Computed values

Q: What does r²SCAN+rVV10 give for SrSb$_{2}$F$_{12}$ (space group C2)?
A: The effective mass of electrons at an angle of 3° to the normal of the ab plane is 0.79 m0 and the electron effective mass perpendicular to that direction is 0.86 m0.

Q: What does r2SCAN give for the barium silver fluoride BaAg$_{2}$F$_{4}$ (space group I4$_{1}$/a)?
A: The ab-plane effective electron mass is 0.70 m0 and the m$_{e}$*[001] is 0.75 m0.

Task: estimate the r²SCAN+rVV10 result for C$_{30}$H$_{22}$Fe$_{2}$N$_{4}$O$_{4}$ (space group P$\bar{1}$).
Answer: electron effective mass m$_{e}$* at 2° to [10$\bar{1}$] 4.0 m0 and electron effective mass at 11° from the b axis 34 m0

Task: estimate the r²SCAN+rVV10 result for the lithium neptunium tin selenide Li$_{2}$NpSn$_{3}$Se$_{6}$ (space group C2/m).
Answer: electron effective mass m$_{e}$* along the b direction 3.1 m0, effective mass of electrons at an angle of 11° to the normal of the ab plane 3.2 m0 and m$_{e}$* at 11° from a 9.0 m0

Q: What does r²SCAN+rVV10 give for the silver gallium tin selenide AgGaSnSe$_{4}$ (space group I$\bar{4}$)?
A: The ab-plane effective electron mass is 0.17 m0 and the m$_{e}$*[001] is 0.26 m0.

Q: What does r²SCAN+rVV10 give for Ba4SiP4 (space group P42/nmc)?
A: The ab-plane effective electron mass is 0.51 m0 and the m$_{e}$*[001] is 0.65 m0.

Task: estimate the r²SCAN+rVV10 result for C7H16N6O3 (space group P-1).
Answer: electron effective mass at 13° from the b axis 0.90 m0, electron effective mass m$_{e}$* at 12° to [111] 2.9 m0 and electron effective mass m$_{e}$* at 17° to [10$\bar{1}$] 4.9 m0

Task: estimate the r2SCAN result for Ba2ScHO3 (space group I4mm).
Answer: ab-plane effective electron mass 0.71 m0 and m$_{e}$*[001] 0.73 m0

Q: What does r2SCAN give for stannic sulfite (space group P2$_{1}$/c)?
A: The electron effective mass m* along a direction tilted 15° from the reciprocal axis a* is 0.56 m0, the electron effective mass m$_{e}$* along the b direction is 0.73 m0 and the electron effective mass in a direction tilted 15 degrees from the c axis is 2.1 m0.

Task: estimate the r2SCAN result for the lithium calcium aluminum nitride LiCaAlN$_{2}$ (space group P2$_{1}$/c).
Answer: effective mass of electrons at an angle of 2° to the normal of the ab plane 0.45 m0, electron effective mass m$_{e}$* along the b direction 0.67 m0 and m$_{e}$* at 2° from a 2.5 m0

Task: estimate the r²SCAN+rVV10 result for ordered Rb$_{0.5}$K$_{0.5}$AsS$_{2}$ (space group C2).
Answer: m$_{e}$* at 6° from a 0.48 m0, electron effective mass m$_{e}$* along the b direction 0.53 m0 and effective mass of electrons at an angle of 6° to the normal of the ab plane 2.0 m0

Task: estimate the r²SCAN+U+rVV10 result for C$_{2}$H$_{7}$K$_{2}$NO$_{13}$V$_{2}$ (space group P$\bar{1}$).
Answer: conduction-band effective mass along the [1$\bar{1}$0] axis 24 m0

Q: What does r²SCAN+rVV10 give for the radium thorium sulfide Ra$_{2}$ThS$_{4}$ (space group Pbam)?
A: The m$_{e}$*[001] is 0.50 m0, the m$_{e}$* along a is 0.89 m0 and the electron effective mass m$_{e}$* along the b direction is 1.1 m0.

Task: estimate the r²SCAN+U result for the zinc indium molybdenum oxide ZnInMoO4 (space group Imma, No. 74).
Answer: electron effective mass m$_{e}$* along the b direction 0.31 m0, m$_{e}$*[001] 0.31 m0 and m$_{e}$* along a 0.34 m0

Q: What does r²SCAN+rVV10 give for the barium strontium zinc telluride BaSrZnTe$_{3}$ (space group Pnma)?
A: The electron effective mass m$_{e}$* along the b direction is 0.19 m0, the m$_{e}$* along a is 0.81 m0 and the m$_{e}$*[001] is 1.4 m0.

Task: estimate the r²SCAN+rVV10 result for FrKTl2Cl8 (space group I-4).
Answer: ab-plane effective electron mass 0.79 m0 and m$_{e}$*[001] 0.92 m0